When monoclinic RbTiO(NO3)3 (P21, No. 4) is calculated with r2SCAN+rVV10, the calculated energy band gap is 3.09 eV.